Simulation summary

an F-decorated O vacancy near the Al2O3 interface on the As-terminated In0.5Ga0.5As(001) surface (5.2 Å into amorphous Al2O3 from interface 1, the upper As-terminated In0.5Ga0.5As(001) face against Al2O3) was studied in HISS (remark: one site in one model; a lower structure may be missing; not checked against measurements), where its ΔE(passivation) with F2 molecules as the source or sink of atoms, for ε_F at midgap in In0.5Ga0.5As (negative values exothermic) equals -5.60 eV and its ΔE_r of passivation by HF releasing 1/2 H2 (ΔE_r < 0 exothermic), E_F = midgap of In0.5Ga0.5As equals -2.56 eV.